With optB88-vdW, we obtain for CaInN (1 1 0) (P4/nmm) (film thickness 10.2 Å) (remark: doubtful) an average DOS within approximately ±0.2 eV of the Fermi level of 0.169 states/eV per atom. With PBEsol, we obtain for CuLaNiY (0 1 0) (Amm2) (film thickness 7.5 Å) a specific surface energy of 1.19 J/m². With PBEsol, we obtain for B2 AlPt (Pm-3m) a V/N of 14.3 Å3/atom. With optPBE-vdW, we obtain for a thin film exposing the (010) face of ordered Mg₀.₂Cd₀.₂Zn₀.₆Te (~9 Å thick, indexed on the ordered crystal's axes, outermost Te replaced by Se) an EA of 4.05 eV. With HSE06, we obtain for IrNbTiV (1 1 0) (F-43m) (film thickness 10.9 Å) (remark: doubtful: it includes the strain energy of another functional's geometry) a specific surface energy of 2.61 J/m². Calculations on InMnTi₂ (1 1 0) (P4/mmm) (film thickness 6.4 Å) with r2SCAN+rVV10 yield an average DOS within approximately ±0.2 eV of the Fermi level of 0.651 states/eV per atom. With r2SCAN+rVV10, we obtain for a niobium-on-tantalum substitution (Nb_Ta) in C15 TaV₂ (substitution level 1/8) an average DOS within approximately ±0.4 eV of the Fermi level of 1.344 states/eV per atom. Calculations on MoN₈Sc₇ (P4/mmm) (dopants on mutually distant sites) with r2SCAN (remark: doubtful) yield an energy change ΔE on forming the pair from isolated defects of -0.210 eV. With HSE06, we obtain for Al₂InNP₂ (I-4m2) a V/N of 17.7 Å3/atom. Calculations on neutral helium in an interstitial position (Heᵢ) in CuIn (I4/m) (calculated in a cell of 24 atoms) with r2SCAN+SOC yield an average DOS within approximately ±0.4 eV of the Fermi level of 0.330 states/eV per atom. Calculations on a sheet of Sc2Sb2STe5 with PBEsol (remark: doubtful) yield an ionisation energy of 5.11 eV. Calculations on a silicon-on-aluminum substitution (Si_Al) in AgAlSe₄Sn (Imma) (substitution level 1/4) with HSE06 yield a ΔE_sub of 2.21 eV. With LDA, we obtain for Sn substituting for Pb in a sheet of CaPb2O2Cl2 (1 in 10) (remark: doubtful) an EA of 3.74 eV. Calculations on the (101) surface of La5YAg4 (P4/mmm) (11.0 Å film) with PBEsol yield a specific surface energy of 1.07 J/m². Calculations on a lead-on-silicon substitution (Pb_Si) in FeSi₂Zr₆ (P31m) (substitution level 1/6) with r2SCAN yield an average DOS within approximately ±0.4 eV of the Fermi level of 0.995 states/eV per atom. Calculations on HgS₃Zn₂ (1 0 0) (Imm2) (film thickness 5.8 Å) with LDA yield an ionisation energy of 6.13 eV.